DFT results

compound, symmetry, case, theory, result
RuIrCo, Imm2, -, MACE-MPA-0 (machine-learned potential), formation energy 0.05 eV/atom
B1 N1, -, "Ge substituting for N (Ge_N) in a sheet, 1 out of 16", DFT (PBEsol), net spin moment of the cell 1 μB; largest spin moment on one atom 0.191 μB